{"compound": "Si3N4 (β phase) (10-10), bare prior to replacing 2 N with 3 O (6.0 per square nanometre)", "system": "recoil ejection of SiO from the surface, kick along the outward normal to the group SiO as a whole with ligands that it shared with its neighbours, which has 3 Si-O and 1 O-Si bonds to the surface and whose Si lies 2.42 Å below the highest atom, 1.32 nm² cell at 0 K, one trajectory after a recoil of 29.02 eV", "method": "r²SCAN molecular dynamics", "surface-normal KE of SiO at 47.76 fs [eV]": 3.46, "surface-normal KE of SiO at 63.71 fs [eV]": 1.67, "surface-normal KE of SiO at 87.63 fs [eV]": 0.52, "surface-normal KE of SiO at 124.79 fs [eV]": 0.36}